According to transition-state theory on rev-vdW-DF2//r²SCAN+rVV10 (no better than guessing on published processes), the initial uptake of bis(ethylcyclopentadienyl)ruthenium after the inhibitor 1-hexyne (100 Pa; a layer with a one-molecule gap in each cell wherever it stays) on clean Cu(111) vs. methylated amorphous SiO₂ as a proxy for SiOCH, with Si-CH₃ and OH densities of 2.8 and 1.4 nm⁻² (precursor supplied at 10 Pa) (remark: this method missed its lab check on sticking probabilities; first steps on ideal surfaces, not a film's selectivity; one patch of a glass that a learned potential made; the limits are for a further step that takes 1 s or no time; the slab may have a lower form; this approach missed its lab check on selectivity; uptake on Cu(111) is rough; uptake on SiOCH may be too high) has a lower limit of the common logarithm of the Cu(111)-to-SiOCH uptake-rate ratio at 150 °C of 12.1 and an upper limit of log10(R_Cu(111)/R_SiOCH) for uptake at 150 °C of 17.2.